{"formula": "SnHgCs2S4", "sg": "C2", "xc": "r2SCAN", "remark": "doubtful", "hole mass (harmonic mean over directions) [m_e]": 2.501}
{"formula": "YbBiO4", "sg": "I41/amd", "case": "on the lattice of YbVO4", "xc": "PBEsol", "remark": "4f levels left out", "hole mass (harmonic mean over directions) [m_e]": 0.261}